We ran PBEsol ΔSCF on r2SCAN geometries on Cl on C's site next to N on C's site in 4H-SiC [P63mc] (4H polytype, charge 0, on the C site with 4 Si at 1.88 to 1.90 Å, atom: Cl with 4 Si at 2.18 to 2.69 Å and 1 N at 2.80 Å, part of the defect) (remark: such values missed their lab check, which had only other elements) and found that its Cl 2p core-level binding energy shift relative to substitutional Cl on the C site in charge state +3 is -2.05 eV.

We ran r2SCAN ΔSCF on a substitutional arsenic impurity complexed with chlorine in an interstitial position in Si (charge 0, atom: Cl with 1 Si at 2.06 Å, part of the defect) (remark: such values missed their lab check, which had only other elements; one k-point can split like atoms by about 0.3 eV) and found that its ΔEB(Cl 2p) relative to Cl_i (q = +1) is -1.58 eV, its initial-state contribution to the Cl 2p core-level shift relative to interstitial Cl in charge state +1 is -1.67 eV and its final-state screening term in ΔEB(Cl 2p) relative to Cl_i(q = +1) is 0.09 eV.

When Cl on O's site next to a vacancy of O in α-Al2O3 [R-3c] (charge +1, atom: Cl with 4 Al at 2.15 to 2.29 Å and 9 O at 2.64 to 2.78 Å, part of the defect) is calculated with r2SCAN ΔSCF (remark: such values missed their lab check, which had only other elements), the Cl 2p core-level binding energy shift relative to substitutional Cl on the O site in charge state +1 is -0.23 eV, the Cl 2p initial-state CLS vs. Cl_O (q = +1) is -0.08 eV and the final-state relaxation contribution to the Cl 2p BE shift (reference: Cl on the O sublattice at charge +1) is -0.15 eV.

We ran HSE06 ΔSCF on r2SCAN geometries on oxygen-site chlorine complexed with oxygen-site nitrogen in baddeleyite (ZrO2) (charge 0, on the O site with 3 Zr at 2.05 to 2.16 Å and the O site with 4 Zr at 2.15 to 2.27 Å, atom: Cl with 5 Zr at 2.44 to 3.29 Å and 9 O at 2.63 to 3.04 Å, part of the defect) (remark: such values missed their lab check, which had only other elements) and found that its Cl 2p core-level binding energy shift relative to substitutional Cl on the O site in charge state +1 is -0.17 eV.

When Cl on Se's site next to O on Se's site in 2H-WSe2 [P63/mmc] (2H polytype, at the measured lattice, charge +1, atom: Cl with 3 W at 2.49 Å and 1 O at 2.72 Å, part of the defect) is calculated with HSE06 ΔSCF on r2SCAN geometries (remark: such values missed their lab check, which had only other elements), the Cl 2p core-level binding energy shift relative to substitutional Cl on the Se site in charge state +1 is -0.16 eV.